Simulation summary

crystal, symmetry, functional, result
ZnCd2Te3, "Cmc21, no. 36", r²SCAN, direction-averaged hole mass mh (harmonic mean) 0.259 m₀; highest Gamma-point phonon wavenumber of the calculated cell 171.4 cm⁻¹; formation energy referenced to the P63mc phases of ZnTe and CdTe 2.613 meV per atom
Ni2CuAl3, P-3m1, r²SCAN, bulk elastic modulus 164 GPa